{"compound": "Na2W2O7", "space_group": "Cmc2_1", "method": "r²SCAN", "crystallographic density Dx [g cm⁻³]": 6.32, "E_hull (compound itself excluded from the hull) [meV per atom]": 9, "cohesive energy (E_coh) [eV/atom]": 5.78}
{"compound": "Ce2InO2", "space_group": "I4/mmm", "method": "r²SCAN", "crystallographic density Dx [g cm⁻³]": 6.47, "E_hull (compound itself excluded from the hull) [meV per atom]": 14, "cohesive energy (E_coh) [eV/atom]": 5.82, "DOS at EF [per eV per atom]": 0.88}
{"compound": "SrGa2Te4", "space_group": "Cccm", "method": "r²SCAN", "crystallographic density Dx [g cm⁻³]": 5.17, "E_hull (compound itself excluded from the hull) [meV per atom]": -20, "cohesive energy (E_coh) [eV/atom]": 3.25}
{"compound": "YNi5", "space_group": "P6/mmm", "method": "r²SCAN", "crystallographic density Dx [g cm⁻³]": 7.99, "E_hull (compound itself excluded from the hull) [meV per atom]": -33, "cohesive energy (E_coh) [eV/atom]": 4.84, "DOS at EF [per eV per atom]": 0.72, "experimental value": "density = 7.76 g/cm³ (CaCu5 type, X-ray density from lattice constants)"}
{"compound": "Nd3FeO6", "space_group": "Cmc2_1", "method": "r²SCAN", "crystallographic density Dx [g cm⁻³]": 6.48, "E_hull (compound itself excluded from the hull) [meV per atom]": 0}
{"compound": "UHfNb2C4", "space_group": "P2/m", "method": "r²SCAN", "crystallographic density Dx [g cm⁻³]": 10.85, "E_hull (compound itself excluded from the hull) [meV per atom]": 11, "cohesive energy (E_coh) [eV/atom]": 7.60, "DOS at EF [per eV per atom]": 0.46}
{"compound": "Sr2CrWO6", "space_group": "C2/m", "method": "r2SCANh", "crystallographic density Dx [g cm⁻³]": 7.05, "E_hull (compound itself excluded from the hull) [meV per atom]": 34}
{"compound": "Ga4Al4SnSb6Te", "space_group": "F-43m", "system": "no spin", "method": "r2SCAN+rVV10", "crystallographic density Dx [g cm⁻³]": 4.88, "cohesive energy (E_coh) [eV/atom]": 3.32}